Computed values

formula & symmetry & case & functional & result \\
\hline
NbV7B8 & C2 & under biaxial strain of +3% in the (001) plane & optB86b-vdW & calculated Eg 0.00 eV \\
Sc2TaNbO8 & P2 & - & DFT (PBEsol) & calculated minimum vertical band gap 3.718 eV \\
Nb2TiTa5 & Imm2 & - & MACE-MPA-0 (machine-learned potential) & softest optical mode frequency at q = 0 (negative if unstable) 48.93 cm-1 \\
Nb2AlN & P63/mmc & - & r2SCAN meta-GGA & electronic DOS in a window of about ±0.2 eV centered on the Fermi energy 0.264 states/eV per atom \\
Ag2Sb2MnSe6 & C2/c & - & DFT (PBEsol) & electronic DOS in a window of about ±0.4 eV centered on the Fermi energy 0.309 states/eV per atom; spin polarisation of the electronic states near the Fermi level 37.68 %; largest single-site spin moment (m_max) 3.260 Bohr magnetons; total energy with respect to the C2/m-ordered phase -0.387 meV atom⁻¹ \\
TiNb11 & Cmmm & -3% uniaxial strain along [100], other dimensions held & DFT (PBEsol) & electronic DOS in a window of about ±0.4 eV centered on the Fermi energy 1.389 states/eV per atom \\
Ca2V3O8 & C2/m & -0.75% biaxial strain in the (001) plane & HSE06 hybrid DFT & mean atomic volume 11.9 Å³ per atom \\
Nb4Ru2NiAl9 & P4mm & - & DFT (PBEsol) & ΔHf -0.30 eV atom⁻¹ \\
InAl7As8 & Pmm2 & - & DFT (PBEsol) & mean atomic volume 23.5 Å³ per atom \\
CoPdAu2In & P3m1 & +2% uniaxial strain along [0001] & HISS & calculated Eg 0.00 eV \\
MgZn3Se3Te & Imm2 & - & DFT (PBEsol) & mean atomic volume 24.7 Å³ per atom \\
InGa2Sc3N6 & Amm2 & +2% biaxial strain in the (001) plane & DFT (PBEsol) & calculated minimum vertical band gap 0.275 eV \\